Simulation summary

Task: estimate the HSE06 on r²SCAN geometries result for an O atom (bonded to 1 In, 2 Ga and 1 Zn; 3.48 Å from the defect) at interstitial H (charge +1; as a hydroxyl; nearest metals Zn at 2.4 Å, Zn at 2.4 Å, In at 2.5 Å, Ga at 2.6 Å and Ga at 2.9 Å) in amorphous InGaZnO4 (cooled at 3 K/ps) (remark: such values missed their lab check; a learned potential made the glass; includes a lasting rearrangement of the glass).
Answer: ¹⁷O quadrupole coupling C_Q (eQV_zz/h) 2.12 MHz